Q: What does DD-RSH-CAM give for GaAl4N5 [Cm]?
A: The calculated widest gap near the Fermi level is 5.398 eV and the calculated gap between filled and empty levels is 5.398 eV.

Q: What does hybrid DFT (HSE06) give for K2BC3N3 [Fdd2, #43]?
A: The lattice constant a is 10.82 Å, the lattice constant b is 13.49 Å and the lattice constant c is 9.030 Å.

Q: What does hybrid DFT (HSE06) give for the In_Tl defect in KTlO2 [R-3m, #166] (1/13 substitution) (remark: doubtful: it includes the strain energy of another functional's geometry)?
A: The substitution energy is -2.46 eV.

Q: What does DFT (PBEsol) give for KCd4As3 [R-3m, #166]?
A: The density of states within about 0.4 eV of the Fermi level is 0.087 states/eV per atom.